Simulation summary

GGA-PBE gives Bi1 In1 S2 Te1 (#44) (remark: without LO-TO splitting) a highest phonon wavenumber at q = 0 (without LO–TO splitting) of 299 cm-1.
GGA-PBE gives In2AlN3 (P3m1) (+2% biaxial strain in the (0001) plane, other dimensions held) an average nearest-neighbor distance of 2.058 Å, a smallest first-neighbour distance of aluminum of 1.897 Å and a maximum first-shell bond length around aluminum of 2.079 Å.
rSCAN gives a sheet of Hf2Zr2Se4Te3S (+2% uniaxial strain along a shortest lattice vector) an E_vac − E_CBM of 5.03 eV.
optB88-vdW predicts that As2 Ga3 P1 (#156) (-3% [1-100] uniaxial strain, lateral dimensions fixed) (remark: doubtful) has a CBM effective mass of 0.29 m0.
GGA-PBE predicts that Al1 P2 Ti1 (#115) has an electronic density of states near the Fermi level (within about 0.2 eV) of 0.769 states/eV per atom, a mean Fermi velocity ⟨v_F⟩ of 2.201 10⁵ m/s, a spin polarisation near the Fermi level of 66.88 %, a largest on-site spin moment of 0.644 μ_B, a direction-averaged Drude plasma frequency of 2.433 eV and a ħω_p,ab of 2.536 eV.
LDA gives cubic SrTiO3 ((001) in-plane biaxial strain of -4.5%) a calculated E_g^dir of 2.093 eV. Measurements on unstrained SrTiO3 (Pm-3m) find a smallest direct gap of 3.74 eV (photoelectrolysis quantum efficiency).
GFN1-xTB (tight binding) predicts that InGa4AlN6 (P3m1) has a Hill-averaged shear modulus G_H of 46.36 GPa, a Hill-averaged Young's modulus of 119.5 GPa, a second-order elastic constant C11 of 159.5 GPa, a second-order elastic constant C12 of 63.48 GPa, a second-order elastic constant C13 of 53.96 GPa and a second-order elastic constant C33 of 190.6 GPa.
GGA-PBEsol gives MoCrAs4 (P2) a net spin moment of 0.00 μ_B/atom.
EAM (force field) predicts that Au (Fm-3m) has a bulk elastic modulus of 146 GPa. In experiments on it, the bulk modulus is 165 GPa (typical value).
r2SCAN+D3(BJ) gives Se8 Sn3 Ti1 (#12) a smallest first-neighbour distance of tin of 2.691 Å and a maximum first-shell bond length around tin of 2.741 Å.
LDA predicts that Mg2AsI (R3m) has a CBM effective mass of 0.14 m0.
r²SCAN gives Li1 O3 Zn2 (#15) (-1.6% [010] uniaxial strain) (remark: doubtful) an electronic density of states near the Fermi level (within about 0.4 eV) of 0.544 states/eV per atom.
GGA-PBEsol gives C2 Nb1 Ta1 (#164) a second-order elastic constant C13 of 186.6 GPa, a second-order elastic constant C33 of 662.9 GPa, a second-order elastic constant C44 of 141.4 GPa, a ν_VRH of 0.262, a longitudinal sound velocity v_l (polycrystalline) of 7.047 km/s and a v_t (polycrystal) of 4.004 km/s.
LDA predicts that Cu1 Ga1 Se2 (#123) (-1.5% [001] uniaxial strain) has an electronic density of states near the Fermi level (within about 0.2 eV) of 0.388 states/eV per atom and a mean Fermi velocity ⟨v_F⟩ of 7.640 10⁵ m/s.
GGA-PBE gives Ba3Ti2SnO9 (Cmmm) a maximum first-shell bond length around oxygen of 2.109 Å.
WC predicts that a two-dimensional structure of Se1 Sn1 (+2% in-plane biaxial strain) has an E_vac − E_CBM of 3.67 eV.
PET-MAD-S 1.6 (machine-learned potential) gives WMoN2 (P3m1) a bulk elastic modulus of 242 GPa.
GGA-PBE predicts that O1 S1 Sn1 (#129) has an electronic density of states near the Fermi level (within about 0.2 eV) of 0.438 states/eV per atom.
mBJ gives Na2CO3 (C2/m) (+2% uniaxial strain along [001]) (remark: doubtful) a hole effective mass m_h* harmonically averaged over directions of 4.118 m0.
GGA-PBEsol gives Cl1 N1 Ni2 (#115) a mass density of 5.573 g/cc, an average nearest-neighbor distance of 1.959 Å, a lattice constant a of 2.925 Å, a unit cell dimension c of 5.812 Å and an average Ni-site bond length (2 nearest neighbors) of 1.844 Å.
GGA-PBE gives Sr2HfTiO6 (P4/mmm) (+4.5% biaxial strain in the (110) plane, other dimensions held) an E_strained − E_unstrained of 59.41 meV per atom and a mean biaxial stress (tension positive) of 14.17 GPa.
GGA-PBEsol predicts that CoSi (Pmmn) has a net spin moment of 0.19 μ_B/atom.
PET-OMAD-S+D3(BJ) (machine-learned potential) gives Ga5 In3 S2 Se6 (#156) a mean atomic volume of 23.9 Å3/atom.
GGA-PBE predicts that Al1 B3 N4 (#160) has a CBM effective mass of 0.46 m0.